Computed values

formula  symmetry  system  method  remark  result
In3Al3P5N  No. 156  -  MS-B86bl  -  cell volume per atom 21.6 A^3/atom
AsP3  No. 164  -  rVV10  -  density of states within about 0.4 eV of the Fermi energy 0.170 states/eV per atom; frequency of the highest optical mode at Γ in the computed cell 453.4 cm⁻¹; enthalpy of mixing ΔH_mix with respect to pure P-3m1 phosphorus and P-3m1 arsenic 14.67 meV/atom
CsAgMgTe2  No. 119  -  r²SCAN  -  cell volume per atom 34.0 A^3/atom
La4Sb2S3  No. 164  -  rVV10  -  cell volume per atom 32.4 A^3/atom
LaYGaIn  No. 216  -  r²SCAN  -  cell volume per atom 26.8 A^3/atom
Nb2PtCu  No. 139  -  r²SCAN  -  ρph(300 K) in the ab plane 12.83 μΩ-cm; phonon-limited electrical resistivity ρc at 300 K 16.46 μΩ-cm; λ 0.496; electron mean free path at 300 K 6.518 nm
Ta2AgCl12  No. 2  -  rVV10  -  cell volume per atom 25.3 A^3/atom
InGa2NAs2  Cm  -  PET-OMat-S (machine-learned potential)  -  Debye characteristic temperature from elastic data 313.9 K
YScIn2N4  P4mm  +1% biaxial strain in the (001) plane  GGA-PBEsol  doubtful: two programs disagree under PBEsol  minimum optical phonon frequency ω_min at the Γ point (imaginary modes negative) 29.02 cm⁻¹
YAg2GaS4  No. 82  keeping the ScAg2GaS4 lattice  HSE  -  mean NN distance 2.367 Å; ⟨d⟩ from the Y site to its 4 NNs 2.577 Å
Cs3Ag3Sb2  No. 166  -  DD-RSH-CAM  -  calculated Eg^dir 2.232 eV
HfGeO4  No. 88  +2.4% isotropic strain within the (001) plane  r²SCAN  -  static k value 17.1